DFT-r2SCAN predicts that a neutral nickel antisite on the copper site (next to 12 Cu and 1 Ni) in Cu₄Ag₂Ni in I4mm (35-atom simulation cell, with respect to the elemental phases) has a formation energy of 0.1 eV.
DFT-PBEsol predicts that the neutral tantalum vacancy (site 2 of 3) in WTa₅C₆ in C2/m (36-atom simulation cell, with respect to the elemental phases) (remark: doubtful) has a formation energy of 3.6 eV.
PET-OMat-S (machine-learned potential) predicts that a neutral magnesium antisite on the barium site in GaAgMgBa in R3m (32-atom simulation cell, with respect to the elemental phases) has a formation energy of 1.2 eV.
DFT-HSE06 predicts that the neutral molybdenum vacancy in MoCuO₄ in Cmcm (36-atom simulation cell, with respect to the elemental phases) (remark: doubtful: the run may have ended in a false, metastable or unconverged electronic or spin state) has a formation energy of 10.4 eV.